First-principles data

Compound & Symmetry & System & Method & Result \\
\hline
LiHTe & Pmc21 & +1.5% biaxial strain in the (100) plane & PBEsol & longest Li bond length in the first coordination shell 2.815 Å; strain component in the direction normal to (100) -1.502 % \\
NiLi2Br5 & #8 & +1.6% isotropic strain within the (010) plane & PBEsol & longest Li bond length in the first coordination shell 2.661 Å; strain component in the direction normal to (010) -2.161 % \\
AlLiCu4 & #12 & [001] axis strained uniaxially by -1% & r2SCAN & longest Li bond length in the first coordination shell 2.596 Å; avg. transverse strain εT 0.326 % \\
lithium oxide (Li2O) & #62 & +3% isotropic strain within the (100) plane & HSE06 & longest Li bond length in the first coordination shell 2.037 Å; strain component in the direction normal to (100) -0.828 % \\
LiCrS2 & C2/m & at 3 GPa & PBEsol & longest Li bond length in the first coordination shell 2.524 Å; volume change -3.981 % \\
CdLi4N2 & #12 & +1.2% isotropic strain within the (0001) plane & r2SCAN & longest Li bond length in the first coordination shell 2.498 Å; strain component in the direction normal to (0001) -0.327 % \\
LiRbH2Br2Cl2 & #5 & [010] axis strained uniaxially by +2.4% & HSE06 & longest Li bond length in the first coordination shell 2.512 Å \\